First-principles data

triclinic Sb2Si3S6 (P-1) by a fit to the RPA's screening (on r2SCAN's bands) → range-separation parameter of the model dielectric function 1.16 Å⁻¹
monoclinic LaMoN3 (C2/c) by a fit to the RPA's screening (on r2SCAN's bands) → range-separation parameter of the model dielectric function 1.34 Å⁻¹
NiAs-type MgSe by a fit to the RPA's screening (on r2SCAN's bands) → range-separation parameter of the model dielectric function 1.21 Å⁻¹
hexagonal YAl(BO3)2 (P63/m) by a fit to the RPA's screening (on r2SCAN's bands) → range-separation parameter of the model dielectric function 1.48 Å⁻¹
orthorhombic Na4CdO3 (Imm2) by a fit to the RPA's screening (on r2SCAN's bands) → range-separation parameter of the model dielectric function 1.20 Å⁻¹
triclinic Li3HTeO5 (P-1) by a fit to the RPA's screening (on r2SCAN's bands) → range-separation parameter of the model dielectric function 1.40 Å⁻¹
tetragonal Rb2GeF6 (I-42m) by a fit to the RPA's screening (on r2SCAN's bands) → range-separation parameter of the model dielectric function 1.30 Å⁻¹
monoclinic InVO4 (P21) by a fit to the RPA's screening (on r2SCAN's bands) → range-separation parameter of the model dielectric function 1.45 Å⁻¹
tetragonal Ca2SiO4 (P4/mmm) by a fit to the RPA's screening (on r2SCAN's bands) → range-separation parameter of the model dielectric function 1.52 Å⁻¹
protoenstatite (MgSiO3) by a fit to the RPA's screening (on r2SCAN's bands) → range-separation parameter of the model dielectric function 1.43 Å⁻¹